1. OH-terminated α-cristobalite SiO2(101) with 4.9 single Si-OH groups per nm², band of the Hf-O stretch of O bonded to Hf and Si (mixed with the Hf-O stretch of OH bonded to Hf; one mode per cell) at the reacting site after the step Hf-O-H* + SiH(NMe2)3 → Hf-O-SiH(NMe2)2* + HNMe2 (earlier: HfCl4 binds at O-H and loses Cl as HCl, then H2O replaces the grafted group's Cl with OH, releasing HCl (three times)), 1.6 nm² cell: rev-vdW-DF2 (remark: the product may have lower forms) mean length of the bonds involved in the stretch 2.072 angstrom